First-principles data

free-standing (011) slab of monoclinic (P21/c) Hf0.5Zr0.5O2 with 8 cation layers, Hf and Zr planes interleaved one by one, +1.5% applied biaxial strain, both faces bare / LDA on r2SCAN+rVV10 geometries (remark: not checked against measurements) / surface energy (mean of both faces, relative to the equally strained crystal) 1.69 J/m2 / energy relative to the bulk monoclinic (P21/c) phase without strain 540.3 meV per cation / energy of the equally strained crystal that it was cut from relative to the bulk monoclinic (P21/c) phase without strain 31.0 meV per cation / magnitude of the difference between its faces' vacuum levels 0.03 eV
free-standing (010) slab of monoclinic (P21/c) HfO2 with 5 cation layers, clean surface / r2SCAN on r2SCAN+rVV10 geometries (remark: not checked against measurements; it may have no barrier to the lower form; only metastable) / surface energy (mean of both faces) 1.93 J/m2 / energy relative to the bulk monoclinic (P21/c) phase 633.2 meV per cation / magnitude of the difference between its faces' vacuum levels 0.08 eV
free-standing (011) slab of monoclinic (P21/c) ZrO2 with 8 cation layers, bare 2×1 slab / one-shot HSE06 on r2SCAN+rVV10 orbitals and geometries (remark: not checked against measurements) / surface energy (mean of both faces) 1.49 J/m2 / energy relative to the bulk monoclinic (P21/c) phase 440.0 meV per cation